Simulation summary

formula, system, theory, remark, quadrupole coupling C_Q of ¹⁷O [MHz]
"InGaZnO₄ (amorphous, quench rate = 270 K/ps)", "O atom (bonded to 2 In and 1 Ga; to 2 In, 1 Ga and 1 Zn without the defect; 2.37 Å from the defect) at interstitial H (charge -1; as H on metal; nearest metals Zn at 1.6 Å, In at 1.8 Å, Ga at 2.5 Å, Zn at 3.0 Å and In at 3.2 Å)", LAK on r2SCAN geometries, such values missed their lab check; a learned potential made the glass; usually not the lowest form at this charge, 5.44